Computed values

Within r²SCAN, V4Rh5Pt4 (No. 87) is found to have a mean combined spin moment of each V atom and the polarization it induces of 0.63 μB.